{"formula": "Hf2SSe3", "sg": "P3m1", "xc": "rev-vdW-DF2", "mean electron effective mass [electron masses]": 0.46}
{"formula": "PbSiGe2", "sg": "P-4m2", "xc": "PET-OMat-S (machine-learned potential)", "lowest optical phonon at the zone centre (negative if imaginary) [cm⁻¹]": 50.73}
{"formula": "Ba2NiCdC6", "sg": "Fm-3m", "xc": "MACE-MPA-0 (machine-learned potential)", "formation energy [eV per atom]": 1.86}
{"formula": "Cd2LaTaN4", "sg": "I-4m2", "case": "pressure: 6 GPa", "xc": "WC", "density of states within about 0.2 eV of the Fermi level [states/eV per atom]": 0.068}